Simulation summary

ωB97M-V//ωB97X-D3(BJ) run on vapor-phase abstraction reaction of RhH(PF3)4 with oxygen atoms producing Rh(PF3)4 and OH (remark: this method missed its lab check on transition metals' reaction enthalpies) finished: ΔH_rxn at 298 K = -111.2 kJ/mol, reaction free energy ΔG at 100 °C and 1 bar = -126.7 kJ/mol, reaction free energy ΔG at 200 °C and 1 bar = -130.7 kJ/mol, reaction free energy ΔG at 300 °C and 1 bar = -134.7 kJ/mol, reaction free energy ΔG at 400 °C and 1 bar = -138.6 kJ/mol
r2SCAN+rVV10 run on wurtzite GaN alloyed with Mg and Ta at 16.7% and 8.33% of the cation sites, respectively, unstressed, one Ga36Mg8Ta4N48 SQS, +P to −P along the lowest unconstrained path located, 48 f.u. switched (remark: not checked against measurements) finished: activation barrier for ferroelectric switching = 105.1 meV per formula unit
DD-PBE0 on HSE06 geometries run on hexagonal La2O3 (P-3m1), Hf on La's site next to Sr on La's site, charge +1, spin 1/2, about C1 symmetry, nucleus: La with 8 O at 2.34 to 2.86 Å, 2.81 Å from the atom with the most spin (remark: a lower, rearranged state exists; the isotropic part lacks core polarization) finished: isotropic HFCC for lanthanum-139 = -14.4 MHz, axial component T of the ¹³⁹La A-tensor (A∥ = a_iso + 2T) = -1.14 MHz
r²SCAN run on Pca21 ZrO2 with Se replacing 1.56% of the anions, Zr32O63Se simulation cell under stress-free conditions, homogeneous 180° switching with the roles of the ferroelectric and spacer layers reversed (remark: the same calculation in r2SCAN+rVV10 missed its lab check; real films switch at far lower fields) finished: intrinsic coercive field from the maximum slope of the switching path, forward = 9.1 MV/cm, backward-switching intrinsic E_c, from the steepest gradient of the energy–polarization path = 6.3 MV/cm
r2SCAN ΔSCF on r2SCAN+rVV10 geometries run on Si(111), with one Cl on each top Si atom, C atom (in C4H10AlO; bonded to 3 H and C; one of 2 alike) of reacted AlMe2(OiPr) (split into C4H10AlClO (with Cl from the slab, with no bond to the surface) and CH3 (on Si)), coverage 0.87 per nm² (remark: not checked against measurements; other products may be lower) finished: carbon 1s core-electron binding energy shift (ΔCEBE) relative to C bonded to 3 H and one C in gaseous (CH3)2AlOCH(CH3)2 = -0.73 eV, initial-state part of the C 1s shift (relative to C bonded to 3 H and C in gaseous AlMe2(OiPr)) = 0.26 eV, final-state relaxation contribution to the C 1s core-level shift, referenced to C bonded to 3 H and C in the free AlMe2(OiPr) molecule = -0.99 eV
r²SCAN run on rhenium (P6_3/mmc, #194), substrate-free layer, 1.12 nm thick, parallel to the (0001) plane, number of atomic layers N = 5 finished: relaxed interlayer spacing d_1,2 (layers numbered from the top) = 2.115 Å, relaxed interlayer spacing d_2,3 (layers numbered from the top) = 2.269 Å, relaxed interlayer spacing d_3,4 (layers numbered from the top) = 2.269 Å
HSE06 run on zirconium orthosilicate (I4_1/amd, #141), H–Al complex (H(i)–Al(Si)), charge +1, spin 1/2, about C1 symmetry, nucleus: O with 1 Si at 1.64 Å and 2 Zr at 2.19 to 2.32 Å, 2.79 Å from the atom with the most spin finished: ¹⁷O A_iso = -4.09 MHz, ¹⁷O dipolar hyperfine coupling T (A∥ = a_iso + 2T) = -4.20 MHz, quadrupolar coupling constant χ of oxygen-17 = -2.33 MHz, η = 0.32, Voronoi atomic spin population ρ = 0.022 electrons, spin-up minus spin-down s occupation in the atom's PAW sphere = 0.001 electrons
RPBE//rev-vdW-DF2 run on WOCl4* → WCl4* + O* on Si-terminated tetragonal WSi2(112) with 14.5 preadsorbed Si atoms/nm², surface cell area 1.24 nm² (remark: the barrier may be too high, as the path starts above the reactants' lowest state; the saddle has no imaginary mode on a rigid slab; the search may have missed a lower arrangement of the layer; the clean surface was searched harder than the layer; further bonds break past the saddle) finished: difference in gas-referenced transition-state energy between the covered and clean surfaces (covered − clean) = -0.09 eV
r2SCAN with semicore states run on non-crystalline In-Zn oxide of metal composition In:Zn = 5:1, O atom (bonded to 4 In at 2.13 to 2.40 Å) (the higher in coupling of 2 such), no defects, quench #5 (remark: such values missed their lab check; a learned potential made the glass) finished: electric quadrupole coupling constant C_Q of the O-17 nucleus = 3.60 MHz
r²SCAN run on titanium silicocarbide (P6_3/mmc, #194), one added atom of aluminum, on a Si site, having kicked out the Si atom finished: QTAIM atomic charge q(Al) = 0.12 e, local magnetic moment on Al = 0 μB, relaxation volume = 12.4 Å³, shortest Al-Si interatomic distance = 2.49 Å, shortest Al-Ti interatomic distance = 2.60 Å
r²SCAN run on InGaZnO4 (R3m) with Ta on 11.1% of the Zn sites (1.4×10²¹ cm⁻³), crystal with Ga and Zn in separate layers, periodic array of neutral dopants, at the undoped r2SCAN lattice, site symmetry m, no spin-orbit coupling (remark: not checked against measurements; another form is close in energy, and other methods may prefer it) finished: Fermi level position above the CBM (pristine host, same electron density, compensating jellium) = 1.887 eV
RPBE on rescaled PBEsol geometries run on nickel (Fm-3m, #225), (401)-oriented surface, unreconstructed (100) vicinal (remark: not checked against measurements) finished: E_vac − E_F = 4.5 eV [lab value: Ni (Fm-3m): work function 5.01 eV (outgassed surface, photoelectric threshold)]
LAK on r2SCAN geometries run on Sn-doped GaP (F-43m, 6.25% of Ga sites substituted, 1.5×10²¹ cm⁻³), periodically doped with neutral impurities, r2SCAN cell parameters from before doping, excluding SOC (remark: the same calculation in HSE06 missed its lab check; the sampled k-points may miss some valleys) finished: Fermi level with the valence band maximum set to zero = 2.460 eV, m*_e,opt = 0.441 m₀, bare free-carrier plasmon energy = 2.20 eV
LAK on r2SCAN geometries run on amorphous In-Ga-Zn oxide (In:Ga:Zn = 4:1:1), O atom (bonded to 1 In and 2 Zn; 2.97 Å from the defect) at an O vacancy (charge 0; the missing O was bonded to 2 In and 1 Ga; nearest metals In at 1.3 Å, In at 1.9 Å, Ga at 2.6 Å, Zn at 3.1 Å and In at 3.9 Å) (remark: such values missed their lab check; a learned potential made the glass) finished: electric quadrupole coupling constant C_Q of the O-17 nucleus = 4.38 MHz
LAK ΔSCF on r2SCAN geometries run on a-InGaZnO (In:Ga:Zn = 3:1:2), O atom (neighbours Zn at 2.05 Å (which has 4 O), In at 2.08 Å (5 O), In at 2.13 Å (5 O), Zn at 2.21 Å (4 O); 2.48 Å from the defect) at an O vacancy (charge +2; the missing O was bonded to 2 In and 1 Zn; nearest metals Zn at 2.2 Å, In at 2.3 Å, In at 2.4 Å, Zn at 2.7 Å and In at 3.0 Å) (remark: not checked against measurements; a learned potential made the glass; includes a lasting rearrangement of the glass; without the cell's charged background, about 0.2 eV higher per unit of positive charge) finished: ΔBE(O 1s) relative to the O mean in the defect-free film = 0.12 eV
r²SCAN run on HfO2 (polar orthorhombic Pca2₁) doped with Cr on 12.5% of the cation sublattice and charge-balanced by vacancies on 3.12% of O sites, stress-free, single Hf28Cr4O62 special quasirandom structure, collective polarization reversal through the Pbcm intermediate with oxygen crossing the cation planes (remark: the same calculation in r2SCAN+rVV10 missed its lab check; includes an atom's hop to another site; real films switch at far lower fields) finished: intrinsic coercive field from the maximum slope of the switching path, forward = 23.0 MV/cm, backward-switching intrinsic E_c, from the steepest gradient of the energy–polarization path = 24.1 MV/cm